DFT results

Task: estimate the r2SCAN+rVV10 result for BaCu₃O₄ (No. 65).
Answer: maximum magnetic moment on an individual atom 0.57 μB and μ_0M_s 0.00 T

Q: What does r2SCAN+U give for Sr₈Cu₇HgF₃₂ (No. 71) (remark: the magnetic order is undecided)?
A: The maximum magnetic moment on an individual atom is 0.80 μB, the μ_0M_s is 0.02 T and the min(E_non-FM) − EFM is 0.0 meV per magnetic atom.

Task: estimate the DFT (r2SCAN) result for V₆MnGa (No. 123).
Answer: maximum magnetic moment on an individual atom 1.82 μB, μ_0M_s 0.15 T, unsigned degree of spin polarisation at EF 40 % and min(E_non-FM) − EFM 9 meV per magnetic atom

Task: estimate the DFT (r2SCAN) result for NaRh₂O₄ (No. 62) (remark: the magnetic order is undecided).
Answer: maximum magnetic moment on an individual atom 0.27 μB, μ_0M_s 0.16 T, unsigned degree of spin polarisation at EF 44 % and min(E_non-FM) − EFM 2 meV per magnetic atom